Computed values

With HSE06 ΔSCF on r2SCAN+rVV10 geometries, we obtain for an O atom (in HO2; bonded to O, and to Si of the surface) of reacted O2 (turned into HO2 (with H from the slab, on Si)) on α-cristobalite SiO2(101) slab with Si-H coverage of 4.9/nm² (θ = 0.61 nm⁻²) (remark: its lab check passed, but had no case like this; other products may be lower; less sure, as electrons probably drifted into a level that the hole pulls down) a binding energy E_b of the oxygen 1s level with respect to the vacuum level of the surface without adsorbates (calibrated to one measured line) of 539.06 eV and an O 1s core-level shift with respect to the substrate line of 1.43 eV.
With HSE06 ΔSCF on r2SCAN+rVV10 geometries, we obtain for a surface O atom (bonded to 2 Ga, and to Hf of the adsorbate; 0.1 Å below the adsorbate-free surface's top heavy atom; one of 2 alike) beside reacted HfCl4 (split into Cl3Hf (on Ga and O) and Cl (on Ga)) on bare (010) β-Ga2O3 (θ = 0.73 nm⁻²) (remark: its lab check passed, but had no case like this; the surface is metastable, as it has a lower form; other products may be lower) a binding energy E_b of the oxygen 1s level with respect to the vacuum level of the surface without adsorbates (calibrated to one measured line) of 536.01 eV and an O 1s core-level shift with respect to the substrate line of -0.28 eV.
Calculations on a surface O atom (bonded to 2 H and Zn; donating an H bond to F, donating an H bond to O; 0.6 Å above the adsorbate-free surface's top heavy atom) beside reacted ClF3 (split into ClF2 (on O and Zn) and F (on Zn)) on hydroxylated (0001) surface of wurtzite ZnO with 5.6 bridging OH groups per nm² (θ = 0.92 nm⁻²) with PBEsol ΔSCF on r2SCAN+rVV10 geometries (remark: its lab check passed, but had no case like this; the slab has an unscreened polarization field; the slab's own field lowers the top's lines by roughly 0.2 eV against the substrate's; other products may be lower) yield a binding energy E_b of the oxygen 1s level with respect to the vacuum level of the surface without adsorbates (calibrated to one measured line) of 536.23 eV and an O 1s core-level shift with respect to the substrate line of 2.70 eV.
With PBEsol ΔSCF on r2SCAN+rVV10 geometries, we obtain for a surface O atom (bonded to H and Hf, and to Si of the adsorbate; accepting an H bond from O; level with the adsorbate-free surface's top heavy atom) beside intact adsorbed SiH3(NMe2) on HfO2(-111) (monoclinic, hydroxylated, 2.3 terminal OH nm⁻² + 2.3 bridging OH nm⁻²) (θ = 0.76 nm⁻²) (remark: its lab check passed, but had no case like this) a binding energy E_b of the oxygen 1s level with respect to the vacuum level of the surface without adsorbates (calibrated to one measured line) of 537.67 eV and an O 1s core-level shift with respect to the substrate line of 2.32 eV.
With PBEsol ΔSCF on r2SCAN+rVV10 geometries, we obtain for a surface O atom (bonded to 3 Al, and to C of the adsorbate; level with the adsorbate-free surface's top heavy atom) beside intact adsorbed HCHO on bare α-Al2O3(0001) (coverage 0.73 per nm²) a binding energy E_b of the oxygen 1s level with respect to the vacuum level of the surface without adsorbates (calibrated to one measured line) of 537.07 eV and an O 1s core-level shift with respect to the substrate line of 1.61 eV.
Calculations on a surface O atom (bonded to 2 La, and to Zr of the adsorbate; 0.1 Å below the adsorbate-free surface's top heavy atom) beside the adsorbed product of the step O-H* + O-Zr(C5H5)(NMe2)2* → (O)2Zr(C5H5)(NMe2)* + HNMe2 (earlier: ZrCp(NMe2)3 binds at O-H and loses NMe2 as HNMe2) on hydroxylated hexagonal La2O3(0001), with 10.0 OH per nm² (coverage 0.83 per nm²) with HSE06 ΔSCF on r2SCAN+rVV10 geometries (remark: its lab check passed, but had no case like this; one of several forms of this termination; the surface is metastable, as it has a lower form; the product may have lower forms; a little less sure, as it converged slowly) yield a binding energy E_b of the oxygen 1s level with respect to the vacuum level of the surface without adsorbates (calibrated to one measured line) of 532.37 eV.
Calculations on an O atom (bonded to H and C; accepting an H bond from O, donating 2 H bonds to O) of intact adsorbed acetylacetone (enol) on hydroxylated anatase TiO2 (001) facet with 4.7 singly coordinated OH groups per nm² (θ = 0.78 nm⁻²) with PBEsol ΔSCF on r2SCAN+rVV10 geometries (remark: the real surface's full reconstruction is left out) yield a binding energy E_b of the oxygen 1s level with respect to the vacuum level of the surface without adsorbates (calibrated to one measured line) of 538.98 eV and an O 1s core-level shift with respect to the substrate line of 3.29 eV.
Calculations on a surface O atom (bonded to 2 Zr, and to Si of the adsorbate; level with the adsorbate-free surface's top heavy atom) beside the adsorbed product of the step O-H* + SiMe3(NMe2) → O-SiMe3* + HNMe2 on hydroxylated m-ZrO2(001) at a bridging OH coverage of 7.5 nm⁻² (θ = 0.93 nm⁻²) with r2SCAN ΔSCF on r2SCAN+rVV10 geometries (remark: its lab check passed, but had no case like this; the product may have lower forms) yield a binding energy E_b of the oxygen 1s level with respect to the vacuum level of the surface without adsorbates (calibrated to one measured line) of 535.50 eV, an O 1s core-level shift with respect to the substrate line of 0.48 eV, an O 1s core-level shift excluding final-state screening, relative to the same line of the substrate of -0.22 eV and an O 1s core-level shift from the substrate line (final-state part only) of 0.70 eV.
Calculations on a surface O atom (bonded to H, and to Si of the adsorbate; 2.0 Å above the adsorbate-free surface's top heavy atom) beside reacted SiH3(NEt2) (split into C4H11NSi (on Ir and O), OH (with O from the slab, with no bond to the surface) and H (on Ir)) on Ir(111)-(2×2)-O (θ = 1/4, fcc sites) (θ = 0.98 nm⁻²) with RPBE ΔSCF on r2SCAN+rVV10 geometries (remark: its lab check passed, but had no case like this; other products may be lower) yield an O 1s core-level binding energy (CLBE, Fermi-level reference, aligned to one measured peak) of 531.30 eV.